When Sb(0001) on Al2O3(0001) (corundum structure) is calculated with r2SCAN+rVV10 with HSE06 band edges, the electron barrier is 5.03 eV.

We ran r2SCAN+rVV10 on a hexagonal Tc(0001)/orthorhombic CuTe(001) junction and found that its work of separation is 1.72 J/m², its shortest distance across is 2.69 Å and its contact potential is 0.119 eV.

We ran r2SCAN+rVV10 on a cubic TiPtSn(110)/half-Heusler NbFeSb(110) junction and found that its work of separation is 4.34 J/m², its shortest distance across is 2.57 Å and its interface dipole is 0.640 eV.

We ran r2SCAN+rVV10 with HSE06 band edges on a trigonal TiTe2(0001)/cubic MgS(100) Schottky contact (remark: this method failed a lab check: a barrier's change between two metals on one substrate) and found that its electron barrier is 2.76 eV and its hole barrier is 1.08 eV.